We ran HSE12 on NaAgHgGeSSe3 in P1 (remark: doubtful: it includes the strain energy of another functional's geometry) and found that its energy of mixing from Ag2HgGeSSe3 and Na2HgGeSSe3 in the Cm structure is 0.449 meV/atom.